Computed values

Crystal; Space group; System; Theory; Result; measured
Sr3Ca2SnS6; P1; gap: HSE06, wavelength: 589, thickness: 500; r²SCAN; computed Kane energy of the transition across the least direct gap 4.22 eV; -
orthorhombic ZrCaO3; Pnma, orthorhombic; -; HSE; computed band gap 5.68 eV; -
LaNaGe2N4; I-4, tetragonal; temperature: 300, grain: 20; Boltzmann equation in PET-MAD, on a structure that the potential relaxed and DFT didn't; "share of the lattice thermal conductivity that is tunnelling between modes at 300 K by the Boltzmann equation in a learned potential 4 %; share of the heat-carrying phonons' scattering that is by four-phonon collisions at 300 K by the Boltzmann equation in a learned potential 8 %; free path beyond which half of the heat is carried at 300 K by the Boltzmann equation in a learned potential 60.9 nm; mean lattice thermal conductivity in grains of 20 nm at 300 K by the Boltzmann equation in a learned potential 2.88 W/(m K)"; -
Hg6PF9Te4; I4/m, tetragonal; gap: HSE06, wavelength: 589, thickness: 500; an independent-particle absorption spectrum with spin-orbit coupling (r2SCAN, with HSE06's shift); "computed height of the onset of absorption above the band gap with spin-orbit coupling 0.21 eV; refractive index at 589 nm with spin-orbit coupling 2.41; birefringence at 589 nm with spin-orbit coupling 0.026"; -
RaHI; P4/nmm; -; HSE; computed least direct gap 3.83 eV; -
Bf-TiB; -; -; GGA-PBEsol; phonon-limited resistivity at 300 K 14.4 μΩ cm; TiB (rhombic, Pnma): resistivity = 40 μΩ cm
ilmenite CdSnO3; R-3; -; derived from G₀W₀@r2SCAN (with r2SCAN's spin-orbit coupling added); computed mismatch between 2.3 eV and the gap by G0W0 with spin-orbit coupling 0.78 eV; -
MgLi6Br6Cl2; Fm-3m, cubic; start: r²SCAN; G₀W₀@r2SCAN; "least direct gap by G0W0 from r2SCAN 7.85 eV; excess of the least direct gap over the band gap by G0W0 from r2SCAN 0.00 eV"; -
SnAgLiNa; F-43m, cubic; -; r²SCAN; formation energy -0.21 eV per atom; -
FeAgSe2; Pmc2_1, orthorhombic; -; r2SCAN+rVV10; formation energy -0.27 eV per atom; -
SnAs2S; Pmn2_1, orthorhombic; -; HSE; computed least direct gap 1.00 eV; -
1T-ZrS2; P-3m1; -; r2SCAN+D4; magnetic moment 0.00 μB per atom; -
hexagonal Li2O2; -; -; a calculation of effective masses (r2SCAN on HSE06's structure, without spin-orbit coupling); "mean hole mass in r2SCAN 3.88 mₑ; density-of-states mass of the electrons 1.32 mₑ; electron mass in the lightest direction 0.41 mₑ; electron mass in the heaviest direction 2.49 mₑ; electrons' distance to the next band at their edge 2.55 eV; density-of-states mass of the holes 10.17 mₑ"; -
InAuZr6; Fm-3m, cubic; -; r²SCAN; formation energy -0.28 eV per atom; -
BaS2; C2/c, monoclinic; -; r2SCAN+rVV10 with independent particles and HSE06's gap; "electronic permittivity by independent particles 4.71; spread of the onset of absorption between polarisations 0.21 eV; limiting solar efficiency of a film 500 nm thick 4.9 %; absorption coefficient at 589 nm 0.00 per μm"; -
YC2; C2/m, monoclinic; -; r²SCAN; "density 4.73 g/cm³; energy above competing phases 33 meV/atom; cohesive energy 6.83 eV/atom; states at Fermi level 0.09 per eV per atom"; YC2 (tetragonal, I4/mmm): density = 4.53 g/cm³ (theoretical), cohesive energy = 6.81 eV per atom (atomization energy from thermochemical data at 298 K)